Computed values

At the optB88-vdW level, PtNiGeSi (space group Pm) (at 15 GPa) shows a V/N of 13.6 Å^3/atom.